Computed values

Crystal & Symmetry & Theory & Remark & Result \\
\hline
Ta2Rh2InSb & I-42d & HSE06+SOC & - & undoped a-axis Seebeck coefficient at 600 K 6 μV/K \\
Ti$_2$InC MAX phase & - & r2SCAN+SOC & The undoped crystal's own electrons and holes change the coefficient by 10 μV/K or more up to 10²¹ per cm³ at 300 K, up to 10²¹ at 600 K and up to 10²¹ at 900 K, and the second set's often at heavier doping and lower temperature too. Those values hang on the overlap, and on giving electrons and holes the same relaxation time. r2SCAN can close a real gap. HSE06 gives these bands no gap & intrinsic Seebeck coefficient along the c axis at 300 K -6 μV/K \\
Sn3 Sr5 & I4/mcm & r2SCAN+SOC & The undoped crystal's own electrons and holes change the coefficient by 10 μV/K or more up to 10²¹ per cm³ at 300 K, up to 10²¹ at 600 K and up to 10²¹ at 900 K, and the second set's often at heavier doping and lower temperature too. Those values, of which some even have their sign reversed, hang on the overlap, and on giving electrons and holes the same relaxation time. r2SCAN can close a real gap. HSE06 gives these bands no gap & intrinsic Seebeck coefficient along the c axis at 900 K 6 μV/K \\
In1 S3 Si1 & C2/m & r2SCAN+SOC & - & intrinsic thermopower along the third most conductive direction at 900 K 131 μV/K \\
Ag1 Ba1 F1 Te1 & P4/nmm & r2SCAN+SOC & - & undoped Seebeck coefficient at 900 K -368 μV/K \\
Ca2 Ga2 S3 Se2 & P-3m1 & HSE06+SOC & - & undoped Seebeck coefficient at 900 K -806 μV/K \\
Tl2ZrS3 & P21/m & HSE06+SOC & - & undoped Seebeck coefficient at 600 K 267 μV/K \\
orthorhombic inverse perovskite Ca$_3$GeO & Pnma & r2SCAN+SOC & The undoped crystal's own electrons and holes change the coefficient by 10 μV/K or more up to 10¹⁸ per cm³ at 600 K and up to 10¹⁹ at 900 K, and the second set's often at heavier doping and lower temperature too. Those values hang on the gap, and on giving electrons and holes the same relaxation time. r2SCAN usually makes a gap too narrow. HSE06 gives these bands a gap of 0.65 eV & undoped a-axis Seebeck coefficient at 600 K 8 μV/K \\
HfGeTe & P4/nmm & HSE06+SOC & - & undoped Seebeck coefficient at 300 K -2 μV/K; undoped Seebeck coefficient at 600 K -4 μV/K; undoped Seebeck coefficient at 900 K -1 μV/K \\
tellurantimony (Sb$_2$Te$_3$) & - & r2SCAN+SOC & The undoped crystal's own electrons and holes change the coefficient by 10 μV/K or more up to 10¹⁸ per cm³ at 300 K, up to 10¹⁹ at 600 K and up to 10²⁰ at 900 K, and the second set's often at heavier doping and lower temperature too. Those values hang on the gap, and on giving electrons and holes the same relaxation time. r2SCAN usually makes a gap too narrow. HSE06 gives these bands a gap of 0.04 eV & undoped a-axis Seebeck coefficient at 300 K 3 μV/K \\
monoclinic NaSbS$_2$ & - & r2SCAN+SOC & - & undoped Seebeck coefficient at 600 K -37 μV/K \\
Ge7 Si25 & P1 & r2SCAN+SOC & The undoped crystal's own electrons and holes change the coefficient by 10 μV/K or more up to 10¹⁸ per cm³ at 600 K and up to 10¹⁹ at 900 K, and the second set's often at heavier doping and lower temperature too. Those values hang on the gap, and on giving electrons and holes the same relaxation time. r2SCAN usually makes a gap too narrow. HSE06 gives these bands a gap of 1.03 eV & intrinsic thermopower along the third most conductive direction at 300 K -413 μV/K; intrinsic thermopower along the third most conductive direction at 900 K -33 μV/K \\
Ba3 Li4 Sb4 & Immm & r2SCAN+SOC & The undoped crystal's own electrons and holes change the coefficient by 10 μV/K or more up to 10²⁰ per cm³ at 300 K, up to 10²⁰ at 600 K and up to 10²⁰ at 900 K, and the second set's often at heavier doping and lower temperature too. Those values, of which some even have their sign reversed, hang on the overlap, and on giving electrons and holes the same relaxation time. r2SCAN can close a real gap. HSE06 gives these bands a gap of 0.02 eV & undoped Seebeck coefficient at 300 K 3 μV/K \\
Bi2 Ca2 Se1 Sr2 & I4/mmm & r2SCAN+SOC & The undoped crystal's own electrons and holes change the coefficient by 10 μV/K or more up to 10¹⁸ per cm³ at 900 K, and the second set's often at heavier doping and lower temperature too. Those values hang on the gap, and on giving electrons and holes the same relaxation time. r2SCAN usually makes a gap too narrow. HSE06 gives these bands a gap of 0.48 eV & undoped Seebeck coefficient at 900 K -27 μV/K \\
Ba3 O1 Si1 & Imma & HSE06+SOC & - & undoped a-axis Seebeck coefficient at 300 K -46 μV/K; undoped a-axis Seebeck coefficient at 600 K -50 μV/K; undoped a-axis Seebeck coefficient at 900 K -60 μV/K; b-axis Seebeck coefficient α$_b$ (undoped, T = 300 K) -465 μV/K; b-axis Seebeck coefficient α$_b$ (undoped, T = 600 K) -162 μV/K; b-axis Seebeck coefficient α$_b$ (undoped, T = 900 K) -62 μV/K \\
alpha-BaCu$_2$S$_2$ & - & r2SCAN+SOC & - & undoped Seebeck coefficient at 600 K -215 μV/K \\
Ag3 F8 P1 & C222 & r2SCAN+SOC & The holes are so heavy that they may hop rather than move in bands, which the calculation assumes & undoped a-axis Seebeck coefficient at 900 K -861 μV/K; b-axis Seebeck coefficient α$_b$ (undoped, T = 900 K) -1016 μV/K; intrinsic Seebeck coefficient along the c axis at 900 K -967 μV/K \\
FeAl3 & P42/mnm & HSE06+SOC & - & undoped a-axis Seebeck coefficient at 300 K 293 μV/K; undoped a-axis Seebeck coefficient at 600 K 232 μV/K; undoped a-axis Seebeck coefficient at 900 K 193 μV/K; intrinsic Seebeck coefficient along the c axis at 300 K 438 μV/K; intrinsic Seebeck coefficient along the c axis at 600 K 272 μV/K; intrinsic Seebeck coefficient along the c axis at 900 K 199 μV/K \\
Ca1 P2 & P2$_1$/c & HSE06+SOC & - & undoped Seebeck coefficient at 900 K 14 μV/K \\
Ca1 Mg1 Te2 & R-3m & r2SCAN+SOC & - & undoped a-axis Seebeck coefficient at 900 K -263 μV/K \\
Nb3 S6 Y1 & P6$_3$/mcm & HSE06+SOC & - & intrinsic Seebeck coefficient along the c axis at 900 K -180 μV/K \\
C11H9CuIN3O & P-1 & r2SCAN+SOC & The undoped crystal's own electrons and holes change the coefficient by 10 μV/K or more up to 10¹⁹ per cm³ at 900 K, and the second set's often at heavier doping and lower temperature too. Those values, of which some even have their sign reversed, hang on the gap, and on giving electrons and holes the same relaxation time. r2SCAN usually makes a gap too narrow. HSE06 gives these bands a gap of 2.62 eV; The holes are so heavy that they may hop rather than move in bands, which the calculation assumes & thermopower S (undoped, best-conducting direction, 600 K) -1167 μV/K; intrinsic thermopower along the second most conductive direction at 600 K -1149 μV/K; intrinsic thermopower along the third most conductive direction at 600 K -1005 μV/K \\
Ba2 Se3 Te1 & Immm & HSE06+SOC & - & undoped Seebeck coefficient at 300 K 0 μV/K \\
Cd3 Hg1 S4 & Pmn2$_1$ & HSE06+SOC & - & undoped Seebeck coefficient at 900 K -708 μV/K \\